When a freestanding (101)-oriented tetragonal Hf0.5Zr0.5O2 (P42/nmc) thin film with a thickness of 2 cation layers (indexed with a = 3.6 Å, b = 3.6 Å, c = 5.2 Å, alternating Hf/Zr layers, no adsorbates) is calculated with HSE06 on r2SCAN+rVV10 geometries (remark: not checked against measurements; the k-mesh can miss a band edge), the ionization potential (IP) at the face with the higher vacuum level is 7.85 eV, the ionization energy of the surface with the lower vacuum level is 7.81 eV, the EA (higher-vacuum-level surface) is 2.25 eV, the electron affinity of the surface with the lower vacuum level is 2.22 eV and the calculated E_gap (counting any surface states) is 5.59 eV.
We ran one-shot HSE06 on r2SCAN+rVV10 orbitals and geometries on a freestanding (100)-oriented tetragonal HfO2 (P42/nmc) thin film with a thickness of 8 cation layers (indexing cell: 3.6 × 3.6 × 5.2 Å, surface substitution: O → 2 F, count on each face: 2 per 37 Å² cell) (remark: not checked against measurements; it may have no barrier to the lower form; only metastable; the k-mesh can miss a band edge) and found that its ionization energy averaged over both surfaces is 10.73 eV, its average electron affinity (EA) of the top and bottom surfaces is 4.14 eV and its calculated E_gap (counting any surface states) is 6.59 eV.
We ran r2SCAN+rVV10 on a freestanding (110)-oriented tetragonal ZrO2 (P42/nmc) thin film with a thickness of 8 cation layers (indexing cell: 3.6 × 3.6 × 5.2 Å, surface substitution: O → 2 F, count on each face: 2 per 26 Å² cell) (remark: not checked against measurements; it may have no barrier to the lower form; only metastable; the k-mesh can miss a band edge) and found that its ionization energy averaged over both surfaces is 7.95 eV, its average electron affinity (EA) of the top and bottom surfaces is 3.49 eV and its calculated E_gap (counting any surface states) is 4.46 eV.